Calculated properties

| Crystal | Symmetry | Case | Theory | Result |
|---|---|---|---|---|
| Ti3NbIn2 | P4/mmm | at 10 GPa | SOGGA11 | electronic density of states near the Fermi level (within about 0.2 eV) 0.708 states/eV per atom |
| TaNbNi2 | P4/mmm | - | TPSS | electronic density of states near the Fermi level (within about 0.2 eV) 0.912 states/eV per atom |
| SnPb3C2Ge2 | Pmm2 | - | rMS-RPBEl | electronic density of states near the Fermi level (within about 0.2 eV) 0.268 states/eV per atom |
| MgRh2In | Fm-3m | - | r2SCAN meta-GGA | electronic density of states near the Fermi level (within about 0.2 eV) 0.318 states/eV per atom; average Fermi velocity 7.338 10⁵ m/s; G_VRH 79.01 GPa; E_Hill 202.7 GPa; elastic stiffness constant C11 235.2 GPa; elastic stiffness constant C12 115.3 GPa |